According to GGA-PBEsol, B2 N1 P1 (R-3m) has a crystal density of 3.634 g/cm³, an average nearest-neighbour interatomic distance of 1.914 Å, an a-axis lattice constant of 2.678 Å, a length of lattice vector c of 14.70 Å and a mean distance between the boron site and the 6 closest atoms of 1.980 Å.
According to GGA-PBE, InBAsSb (Pmm2) has a crystal density of 5.673 g/cm³, an average nearest-neighbour interatomic distance of 2.309 Å, an a-axis lattice constant of 3.409 Å, a b-axis length of 4.074 Å, a length of lattice vector c of 6.792 Å and a mean distance between the boron site and the 4 closest atoms of 2.232 Å.
At the GGA-PBE level, Be1 S2 Zn1 (I-42d) shows a crystal density of 3.362 g/cm³, an average nearest-neighbour interatomic distance of 2.182 Å, an a-axis lattice constant of 5.185 Å, a length of lattice vector c of 10.18 Å and a mean distance between the sulfur site and the 2 closest atoms of 2.127 Å.
At the GGA-PBEsol level, N1 Sb3 Te3 (P-62m) shows a crystal density of 6.269 g/cm³, an average nearest-neighbour interatomic distance of 2.506 Å, an a-axis lattice constant of 7.652 Å, a length of lattice vector c of 3.980 Å and an average first-shell bond length around the Sb site of 2.029 Å.
According to GGA-PBEsol, Co3 Ni3 Ru2 (P-4m2) has a crystal density of 10.36 g/cm³, an average nearest-neighbour interatomic distance of 2.500 Å, an a-axis lattice constant of 3.548 Å, a length of lattice vector c of 7.067 Å and a mean distance between the ruthenium site and the 12 closest atoms of 2.505 Å.
According to GGA-PBEsol, Ti (Fm-3m) has a crystal density of 4.765 g/cm³, an average nearest-neighbour interatomic distance of 2.868 Å, an a-axis lattice constant of 4.056 Å and a mean distance between the titanium site and the 12 closest atoms of 2.868 Å. In the lab, Ti (fcc, Fm-3m) shows a = 4.116 Å (film, nanostructure, nanocrystalline, ECR plasma sputtered on NaCl, X-ray and electron diffraction). In the lab, Ti (hex, P63/mmc) shows a density of 4.51 g/cm³.
According to GGA-PBEsol, Pd1 Pt2 Si1 (Pmc21) has a crystal density of 14.59 g/cm³, an average nearest-neighbour interatomic distance of 2.356 Å, an a-axis lattice constant of 2.804 Å, a b-axis length of 7.755 Å, a length of lattice vector c of 5.493 Å and a mean distance between the palladium site and the 8 closest atoms of 2.670 Å.
According to PBE+D3(BJ), Pd3TeSe5 (P3m1) has a crystal density of 7.759 g/cm³, an average nearest-neighbour interatomic distance of 2.555 Å, an a-axis lattice constant of 3.821 Å, a length of lattice vector c of 14.24 Å and a mean distance between the palladium site and the 6 closest atoms of 2.560 Å.